Calculated properties

| crystal | symmetry | case | functional | remark | result | expt. |
|---|---|---|---|---|---|---|
| Fe3CoAl4 | P4/mmm | (104) surface | r2SCAN meta-GGA | - | specific surface energy 2.09 J/m2 | - |
| Nb3Cu2 | I4/mmm | - | r2SCAN meta-GGA | - | r2SCAN square-wire resistivity ρ (w = 8 nm, T = 300 K, any SOC correction included) 28.9 μΩ-cm; r2SCAN Drude scattering time τ of electrons at 300 K, including any SOC correction 9.5 fs; phonon-limited resistivity at 77 K from the Ziman formula (r2SCAN, including any spin-orbit correction) 3.01 μΩ-cm; ħω_p (r2SCAN, incl. any SOC correction) 5.00 eV; r2SCAN phonon-limited temperature coefficient of resistivity α at 300 K with any correction for spin-orbit coupling 0.365 % per K; resistivity anisotropy ρ_max/ρ_min 1.37 | - |
| LiAl(CO3)2 | R-3 | temperature: 300, grain: 20 | Boltzmann equation in PET-MAD, on a structure that the potential relaxed and DFT didn't | - | ratio of coherences' conductivity κC to total lattice thermal conductivity at 300 K (Boltzmann equation, machine-learned force field) 4.72 %; four-phonon scattering rate normalized to the total rate for heat-carrying phonons at 300 K (BTE with MLP force constants) 18.2 %; cutoff MFP giving half of the total lattice thermal conductivity at 300 K by the BTE with a machine-learned force field 16.3 nm; 300 K lattice thermal conductivity (LTC) along a from the Peierls–Boltzmann equation using a machine-learned potential 10.71 W m⁻¹ K⁻¹; MLIP-BTE κl ∥ b at 300 K 10.71 W m⁻¹ K⁻¹; c-axis phonon thermal conductivity κph at T = 300 K (Boltzmann transport equation, MLFF) 4.34 W m⁻¹ K⁻¹ | - |
| AgZn2InSe4 | I-42m | - | r2SCAN's bands fitted to HSE06's (with spin-orbit coupling) | - | band gap used in the calculation (HSE06 with spin-orbit coupling) 1.40 eV | - |
| Cu2MnS3 | Fdd2 | - | r2SCAN meta-GGA | - | TD-DFT optical penetration depth δp at λ = 30.4 nm 46.1 nm; TD-DFT optical penetration depth δp at λ = 58.4 nm 12.8 nm; TD-DFT reflectivity R at λ = 30.4 nm 0.27 %; TD-DFT reflectivity R at λ = 58.4 nm 10.2 % | - |
| Cs2SnTe4 | Pnma | - | r2SCAN+rVV10 | - | r2SCAN phonon thermal conductivity in the a direction at 300 K from Boltzmann transport theory 0.30 W m⁻¹ K⁻¹; BTE-calculated b-direction phonon thermal conductivity κph at 300 K in r2SCAN 0.47 W m⁻¹ K⁻¹; lattice thermal conductivity along [001] at 300 K obtained by solving the BTE with r2SCAN force constants 0.40 W m⁻¹ K⁻¹; phonon mean free path at 50% cumulative lattice thermal conductivity at 300 K (BTE, r2SCAN) 8.9 nm; lattice contribution to the thermal conductivity at 300 K (directional average, single isotope per element, r2SCAN + BTE) 0.39 W m⁻¹ K⁻¹; four-phonon scattering rate of heat-carrying phonons normalized to their total rate at 300 K (Boltzmann equation, r2SCAN functional) 11.0 % | - |
| TbCuTe2 | P3m1 | - | r2SCANh | 4f levels left out | calculated minimum direct band gap 2.13 eV; calculated SOC-corrected band gap 1.02 eV | - |
| ordered Mg0.75Zn0.25S | Pmn21 | temperature: 300 | r2SCAN meta-GGA | - | lattice thermal conductivity along [001] at 300 K obtained by solving the BTE with r2SCAN force constants 14.45 W m⁻¹ K⁻¹; lattice thermal conductivity enhancement on isotopic purification at 300 K (r2SCAN) 4.68 % | - |
| InP3O9 | Cc | - | HSE06 hybrid DFT | - | calculated bandgap energy 6.64 eV | InP3O9 (phase not stated): band gap 5.6 eV |
| Pt2Mo-type MoNi2 | - | - | r2SCAN+rVV10 | - | plasma frequency ωp along a 7.01 eV; b-axis plasma energy ħω_p 4.81 eV; unscreened plasma frequency along c 4.09 eV; free-carrier plasma frequency along the direction where it is highest 7.01 eV | - |
| GaAlS3 | Cc | - | r2SCAN+rVV10 | - | bulk modulus K 41 GPa | - |
| Ca3Sn2O7 | Cmc21 | - | HSE06 hybrid DFT | - | calculated bandgap energy 4.49 eV | - |
| SbTe | P-3m1 | - | optB86b-vdW | - | density ρ 6.42 g/cm^3; signed distance to the hull of all other phases (positive above) 1 meV per atom; total density of states (TDOS) at EF 0.02 per eV per atom | - |
| Li2BaMg10 | Fmmm | (101) surface | r2SCAN meta-GGA | - | vacuum work function 3.24 eV | - |
| geikielite (MgTiO3) | R-3 | - | Boltzmann equation in r2SCAN+rVV10 | - | relative coherence contribution to the lattice thermal conductivity at 300 K (BTE, r2SCAN) 4.20 %; highest-to-lowest directional ratio of lattice thermal conductivity κl at 300 K obtained by solving the BTE with r2SCAN force constants 1.09; minimum principal component of κph(300 K) from the BTE at the r²SCAN level 12.32 W m⁻¹ K⁻¹; mean relative phonon linewidth at 300 K (BTE, r2SCAN) 1.64 %; average κL at 300 K (BTE, r2SCAN) 13.02 W m⁻¹ K⁻¹; direction-averaged lattice thermal conductivity κL for 20 nm grains at 300 K from dispersion-corrected r2SCAN 5.07 W m⁻¹ K⁻¹ | thermal conductivity 6.7 W/(m K) (ceramic, 298 K, 1.7% porosity) |
| NaGd4S5 | R-3m | temperature: 300 | r2SCAN meta-GGA | without scattering by electrons or spins; metallic, and in good metals electrons carry most of the heat; the lattice part leaves out scattering by electrons, so may be too high | LTC in the direction of easiest heat flow at 300 K from the phonon Boltzmann equation at the r2SCAN level 9.04 W m⁻¹ K⁻¹; lattice contribution to the thermal conductivity at 300 K (directional average, single isotope per element, r2SCAN + BTE) 7.34 W m⁻¹ K⁻¹; r2SCAN phonon thermal conductivity in the a direction at 300 K from Boltzmann transport theory 9.04 W m⁻¹ K⁻¹; BTE-calculated b-direction phonon thermal conductivity κph at 300 K in r2SCAN 9.04 W m⁻¹ K⁻¹; lattice thermal conductivity along [001] at 300 K obtained by solving the BTE with r2SCAN force constants 3.00 W m⁻¹ K⁻¹ | - |